With r2SCAN+rVV10, we obtain for Rb2CuTaTe4 in Fddd a r2SCAN Boltzmann-transport lattice thermal conductivity κl along the best-conducting direction at 300 K of 0.71 W/mK.
With hybrid DFT (HSE06), we obtain for HfZr2N4 in Pnma a theoretical bandgap of 1.98 eV.
With rev-vdW-DF2, we obtain for HgSbAs in R3m a mean atomic volume of 29.6 Å³ per atom.
With HSE06, with r2SCAN's spin-orbit correction, we obtain for Sc2MoO6 in P321 (wavelength: 248, thickness: 2000, diameter: 50, bias: 3, gap: HSE06, bands: semilocal) a theoretical bandgap of the photodiode absorber of 3.65 eV.